First-principles data

| Compound | Space group | Case | Method | Result |
|---|---|---|---|---|
| Sc4CSeS2 | P-1, no. 2 | - | HSE | density of states within about 0.4 eV of the Fermi energy 0.256 states/eV per atom |
| Cr3NbHf2N6 | P3m1 | at 2.5 GPa | r²SCAN | magnetization M 0.62 Bohr magnetons per atom |